* Sn$_2$Ge$_6$S$_3$Se$_5$ (Pm), sheet, 1 layer: rev-vdW-DF2 average nearest-neighbor distance ⟨d$_{NN}$⟩ 2.533 Å, out-of-plane distance between the outermost atoms 8.264 Å, cell parameter a 3.930 Å, b-axis length 8.632 Å
* Janus SnSSe, sheet, 1 layer: PBE+D3(BJ) average nearest-neighbor distance ⟨d$_{NN}$⟩ 2.643 Å, out-of-plane distance between the outermost atoms 3.088 Å, cell parameter a 3.747 Å
* MgZnO$_2$(001) slab (I4$_1$/amd), 8.5 Å film: GGA-PBEsol average nearest-neighbor distance ⟨d$_{NN}$⟩ 2.103 Å, z$_{max}$ − z$_{min}$ of the slab's atomic positions 6.493 Å, closest atom–atom distance 2.081 Å
* Fe$_2$CoNi(100) slab (I4/mmm), 3.6 Å film: GGA-PBE average nearest-neighbor distance ⟨d$_{NN}$⟩ 2.423 Å, z$_{max}$ − z$_{min}$ of the slab's atomic positions 2.034 Å, closest atom–atom distance 2.418 Å
* ThNiIn(10$\bar{1}$0) slab (P$\bar{6}$2m), 6.3 Å film: r²SCAN average nearest-neighbor distance ⟨d$_{NN}$⟩ 2.755 Å, z$_{max}$ − z$_{min}$ of the slab's atomic positions 4.951 Å, closest atom–atom distance 2.624 Å
* chalcopyrite CuInS2 (I-42d), (110) surface, 7.9 Å film: GGA-PBE average nearest-neighbor distance ⟨d$_{NN}$⟩ 2.316 Å, z$_{max}$ − z$_{min}$ of the slab's atomic positions 6.319 Å, closest atom–atom distance 2.213 Å
* V$_2$CO$_2$ (I$\bar{4}$m2), sheet, 2 layers: PBE+D3(BJ) average nearest-neighbor distance ⟨d$_{NN}$⟩ 1.818 Å, out-of-plane distance between the outermost atoms 10.52 Å, mean interlayer spacing ⟨d⟩ 6.316 Å
* Ga$_2$AlSb$_3$(100) slab (Imm2), 4.4 Å film: GGA-PBE average nearest-neighbor distance ⟨d$_{NN}$⟩ 2.645 Å, z$_{max}$ − z$_{min}$ of the slab's atomic positions 2.830 Å, closest atom–atom distance 2.643 Å